Task: estimate the DFT-r2SCAN result for tetragonal Cr2MoNi9 [P4/mmm].
Answer: imaginary part of the dielectric constant due to interband transitions at 0.5 eV 102, imaginary part of the dielectric constant due to interband transitions at 0.75 eV 69, imaginary part of the dielectric constant due to interband transitions at 1 eV 49, imaginary part of the dielectric constant due to interband transitions at 1.25 eV 43, imaginary part of the dielectric constant due to interband transitions at 1.5 eV 40 and imaginary part of the dielectric constant due to interband transitions at 2 eV 39